Computed values

At the PET-OMAD-S (machine-learned potential) level, Pb3Ba (R-3m) (-2.25% biaxial strain parallel to (0001), zero out-of-plane strain) shows an energy relative to the unstrained cell of 7.450 meV/atom and a mean in-plane stress, positive in tension of -1.760 GPa.
According to PBE, Sn3GeTe3Se (R3m) (-3% biaxial strain in the (0001) plane, other dimensions held) has an energy relative to the unstrained cell of 15.01 meV/atom and a mean in-plane stress, positive in tension of -2.587 GPa.
According to MACE-MPA-0 (machine-learned potential), a two-dimensional structure of BiSnSbTe4 (strained +1.5% along both in-plane axes) has an energy relative to the unstrained cell of 2.622 meV/atom and a mean in-plane stress, positive in tension of 1.132 N/m.
According to non-SCC DFTB (tight binding), α-quartz SiO2 (P3221) (ε_[1-100] = -3%, uniaxial) has an energy relative to the unstrained cell of 2.234 meV/atom and a uniaxial stress, positive in tension of -1.959 GPa.
According to PET-OMat-S (machine-learned potential), ordered Sn0.5Ge0.5 (F-43m) (-1.5% biaxial strain parallel to (110), zero out-of-plane strain) has an energy relative to the unstrained cell of 4.715 meV/atom and a mean in-plane stress, positive in tension of -1.764 GPa.
According to MACE-MPA-0 (machine-learned potential), a two-dimensional structure of ordered NbS1.5Se0.5 (strained +2.4% along both in-plane axes) has an energy relative to the unstrained cell of 11.33 meV/atom and a mean in-plane stress, positive in tension of 2.327 N/m.
According to SevenNet-0+D3(BJ) (machine-learned potential), MgSnN2 (R3m) (+3% uniaxial strain along [0001], other dimensions held) has an energy relative to the unstrained cell of 8.721 meV/atom and a uniaxial stress, positive in tension of 6.391 GPa.
According to r2SCAN, InSc2N3 (P4/mmm) (ε_[001] = +3%, uniaxial) has an energy relative to the unstrained cell of 8.109 meV/atom and a uniaxial stress, positive in tension of 6.979 GPa.